Y3Ni8Ge8 (space group C2/m) by r2SCAN => formation energy -0.57 eV/atom
Pt₃Sn₂ (space group Cmcm), neutral Pt-site vacancy (V_Pt), platinum-rich environment by r2SCAN => formation energy 0.82 eV
BaBiPt (space group P6̄m2) by r2SCAN => volume 31.4 Å³/atom
As₂Na₂Ti (space group Ibam) by r2SCAN+rVV10 => volume 25.2 Å³/atom
N₆TaY₅ (space group P6₃/mmc) by r2SCAN => bulk modulus 195 GPa
Al₂BMn (space group Cmcm) by r2SCAN => largest atomic moment 1.08 μB, magnetisation 0.00 T, size of the spin polarisation at Fermi level 0.00 %, lead of parallel spins over the best other order -49 meV per magnetic atom
AlGd₃O(111) surface (space group Pm3̄m) by r2SCAN => work function 3.53 eV
Ga₄LuZr(001) surface (space group I4̄m2) by r2SCAN (remark: on the Lu side of (001), next to Ga and Lu) => barrier to splitting adsorbed N2 in r2SCAN 0.42 eV, energy of N2's fragments side by side in r2SCAN -2.37 eV